Q: What does GGA-PBE give for Pb2SnTiO6 in I4mm, tetragonal?
A: The volumetric mass density is 7.533 g/cm3, the average distance from each atom to its closest neighbor is 2.036 Å, the a-axis lattice constant is 5.482 Å, the c lattice constant is 9.931 Å and the mean distance between the tin site and the 5 closest atoms is 2.050 Å.

Task: estimate the GGA-PBEsol result for ordered Mg0.2Hg0.8S0.2Se0.8 in Imm2, orthorhombic.
Answer: volumetric mass density 7.058 g/cm3, average distance from each atom to its closest neighbor 2.600 Å, a-axis lattice constant 4.295 Å, lattice constant b 4.301 Å, c lattice constant 29.92 Å and mean distance between the mercury site and the 4 closest atoms 2.645 Å

Q: What does GGA-PBEsol give for NiSbS2Te2 in P-6m2, hexagonal?
A: The volumetric mass density is 6.173 g/cm3, the average distance from each atom to its closest neighbor is 2.606 Å, the a-axis lattice constant is 3.576 Å, the c lattice constant is 12.14 Å and the mean distance between the nickel site and the 6 closest atoms is 2.325 Å.

Task: estimate the GGA-PBE result for ordered MgSn0.5Ge0.5O3 in R3, rhombohedral.
Answer: volumetric mass density 5.217 g/cm3, average distance from each atom to its closest neighbor 1.976 Å, a-axis lattice constant 5.180 Å, c lattice constant 13.80 Å and mean distance between the magnesium site and the 3 closest atoms 2.047 Å

Q: What does GGA-PBEsol give for MoP in P63/mmc, hexagonal?
A: The volumetric mass density is 7.467 g/cm3, the average distance from each atom to its closest neighbor is 2.440 Å, the a-axis lattice constant is 3.193 Å, the c lattice constant is 6.394 Å and the mean distance between the phosphorus site and the 6 closest atoms is 2.440 Å.
In experiments on MoP (P-6m2), the density is 7.34 g/cm³.

Task: estimate the rVV10 result for CdSn5S6 in Pm, monoclinic.
Answer: volumetric mass density 4.951 g/cm3, average distance from each atom to its closest neighbor 2.679 Å, a-axis lattice constant 6.028 Å, lattice constant b 4.086 Å, c lattice constant 12.36 Å and β (conventional cell) 98.32 °

Q: What does GGA-PBE give for SnZn2PSb in P4mm, tetragonal?
A: The volumetric mass density is 5.299 g/cm3, the average distance from each atom to its closest neighbor is 2.723 Å, the a-axis lattice constant is 4.093 Å, the c lattice constant is 7.526 Å and the mean distance between the tin site and the 5 closest atoms is 3.063 Å.

Task: estimate the GGA-PBEsol result for spinel FeIn2S4 (+3.6% axial strain in the [001] direction).
Answer: volumetric mass density 4.696 g/cm3, average distance from each atom to its closest neighbor 2.383 Å, shortest Fe–neighbor distance in the first coordination shell 2.294 Å, largest Fe–ligand distance in the first coordination shell 2.294 Å and average transverse strain -1.210 %
When unstrained FeIn2S4 (indite, Fd-3m) is measured, the density is 4.59 g/cm³.

Q: What does GGA-PBEsol give for ScInAlN3 in P3m1?
A: The volumetric mass density is 5.912 g/cm3, the average distance from each atom to its closest neighbor is 2.171 Å, the a-axis lattice constant is 3.122 Å, the c lattice constant is 7.612 Å and the mean distance between the aluminum site and the 6 closest atoms is 2.118 Å.

Q: What does GGA-PBEsol give for fluorite-type Al2Cu in Fm-3m, cubic?
A: The volumetric mass density is 4.137 g/cm3, the average distance from each atom to its closest neighbor is 2.484 Å, the a-axis lattice constant is 5.736 Å and the mean distance between the aluminum site and the 6 closest atoms is 2.612 Å.
In experiments on Al2Cu (I4/mcm), the density is 4.35 g/cm³.

Q: What does GGA-PBE give for Sc5FeSb3 in P63/mcm?
A: The volumetric mass density is 5.620 g/cm3, the average distance from each atom to its closest neighbor is 2.809 Å, the a-axis lattice constant is 8.628 Å and the c lattice constant is 5.920 Å.

Q: What does GGA-PBEsol give for CaSrSn2O6 in P4/mmm?
A: The volumetric mass density is 5.791 g/cm3, the average distance from each atom to its closest neighbor is 2.184 Å, the a-axis lattice constant is 4.044 Å, the c lattice constant is 8.086 Å and the mean distance between the tin site and the 6 closest atoms is 2.022 Å.

Q: What does PBE+D3(BJ) give for ZrMo2ReS8 in P3m1?
A: The volumetric mass density is 5.514 g/cm3, the average distance from each atom to its closest neighbor is 2.436 Å, the a-axis lattice constant is 3.259 Å, the c lattice constant is 23.76 Å and the mean distance between the zirconium site and the 6 closest atoms is 2.506 Å.

Q: What does GGA-PBEsol give for TaBaSe2 in P-6m2, hexagonal?
A: The volumetric mass density is 7.567 g/cm3, the average distance from each atom to its closest neighbor is 2.742 Å, the a-axis lattice constant is 3.569 Å, the c lattice constant is 9.474 Å and the mean distance between the barium site and the 2 closest atoms is 3.130 Å.

Q: What does PBE+D3(BJ) give for InS in C2/m?
A: The volumetric mass density is 5.297 g/cm3, the average distance from each atom to its closest neighbor is 2.553 Å, the a-axis lattice constant is 11.68 Å, the lattice constant b is 3.971 Å, the c lattice constant is 4.254 Å and the β (conventional cell) is 111.0 °.
As measured, InS (Pnnm) has a density of 5.18 g/cm³.

Task: estimate the GGA-PBEsol result for NbWSe4 in Cmmm, orthorhombic.
Answer: volumetric mass density 7.555 g/cm3, average distance from each atom to its closest neighbor 2.501 Å, a-axis lattice constant 8.792 Å, lattice constant b 8.860 Å, c lattice constant 3.344 Å and mean distance between the selenium site and the 3 closest atoms 2.521 Å